- oxygen interstitial near the heterointerface of an amorphous HfO2 film on amorphous InGaZn4O7, 0.1 Å deep in the amorphous HfO2 measured from interface #2, number of bonds: 1 to O for charge +2 e, 2 to Hf and 1 to In for charge -2 e: TASK (remark: one site in one model; a metastable level in HSE06; the defect moves or rebonds away from this site; its depth differs with its charge; the same calculation in HSE06 missed its lab check) thermodynamic charge-state transition energy (0/-1) measured from the valence band top of amorphous InGaZn4O7 1.27 eV
- H:Si(100)-2×1 with both atoms of every dimer singly terminated, reaction Si-H* + PCl3 → Si-PCl2* + HCl (ligand exchange on a hydrogen-ended surface), simulation cell of area 1.18 nm²: RPBE//r²SCAN+rVV10 (remark: not checked against measurements; a lower path may exist) forward barrier from the adsorbed state 1.96 eV, TS energy relative to isolated reactants 2.17 eV, transition-state energy relative to the adsorbed products 1.49 eV, largest energy rise from any state to any later state along the reaction coordinate, including product desorption 2.17 eV
- alpha-antimony(III) telluride, barium at the antimony position (Ba_Sb), under the most favourable growth conditions for the dopant, Δμ_Ba = -4 eV and Δμ_Sb = 0 eV relative to the elemental phases: r²SCAN+rVV10 with HSE06 band edges + a hydrogenic model with r²SCAN's band mass (remark: an unsure finite-size correction; not checked against measurements) formation energy in the 0 charge state with the Fermi level at the valence band maximum 1.10 eV
- amorphous SiOₓ with x = 1.75 (modelled as Si40O70), one He atom, at one cell's bottleneck, in a ring of 8 Si and 8 O atoms, centred 2.39 Å from the nearest atom of the undisturbed glass, closest contact He to O 2.48 Å: rev-vdW-DF2 on r²SCAN+rVV10 geometries (remark: not checked against measurements; the glass is a bond-switching model) overall permeation barrier along the optimal minimum-energy path (MEP) through the glass, referenced to the isolated gas species 0.09 eV, activation energy for diffusion, from the most stable site to the top of the easiest path through the glass 0.15 eV
- gaseous POBr2, name: dibromooxophosphorus: G0W0@ωB97X-D3(BJ)//ωB97X-D3(BJ) (remark: not checked against measurements) vertical ionization energy from occupied level 1 (counted from the HOMO, degenerate levels as one) 9.9 eV, vertical ionization energy from occupied level 2 (counted from the HOMO, degenerate levels as one) 11.2 eV, vertical ionization energy from occupied level 3 (counted from the HOMO, degenerate levels as one) 11.6 eV, vertical ionization energy from occupied level 4 (counted from the HOMO, degenerate levels as one) 11.7 eV, vertical ionization energy from occupied level 5 (counted from the HOMO, degenerate levels as one) 12.0 eV, vertical ionization energy from occupied level 6 (counted from the HOMO, degenerate levels as one) 12.0 eV
- an extra Sb atom in amorphous Ni60Nb40, relaxed from the largest voids, mean over sites: PBEsol on r²SCAN geometries (remark: the same calculation in r2SCAN missed its lab check; a learned potential made the glass; single hops understate the barrier to diffusion) lowest single-hop migration barrier 1.69 eV
- fluorinated rutile SnO2 (110) facet with 9.3 × 10¹⁴ F atoms/cm², reaction Sn(dmae)2* + F* + Hdmae(g) → Sn(dmae)3* + HF(g) (dmae = 2-dimethylaminoethoxide) at a top Sn atom (originally bonded to 5 O and 1 F), cell area 1.29 nm²: RPBE//r²SCAN+rVV10 (remark: not checked against measurements; a ligand is more a radical than an anion; a state may be metastable; crowded by its periodic images; its electronic state is in doubt; sensitive to the slab's thickness) ligand uptake energy (negative = exothermic) 0.45 eV
- β-gallium(III) oxide, indium at the gallium position complexed with an oxygen vacancy (In_Ga–V_O), charge +1, spin 1/2, on the Ga site with 4 O at a mean 1.84 Å and the O site with 3 Ga at a mean 1.91 Å, about Cs symmetry, nucleus: O with 3 Ga at 1.84 to 1.97 Å, 3.05 Å from the atom with the most spin, mean of 2 alike: HSE06 (remark: this charge is never the stable one) atomic p spin population ρp (PAW sphere) 0.017 electrons